[rVV10] Zr₃S₄Te₂ [P3m1], -2% isotropic strain within the (0001) plane (remark: without LO-TO splitting): highest Γ-point phonon frequency = 325 cm⁻¹